Simulation summary

When Au4Co2Pd3Sb3 [P3m1] is calculated with PBE, the net magnetization is 0.29 μ_B/atom. When Ba5O15Sn4V [Cmmm] is calculated with r²SCAN, the net magnetization is 0.04 μ_B/atom. We ran LDA on Mn3O2F4 [Pmn21] and found that its net magnetization is 1.44 μ_B/atom. When Mo3ReS6Se2 [P3m1] is calculated with LDA, the net magnetization is 0.00 μ_B/atom.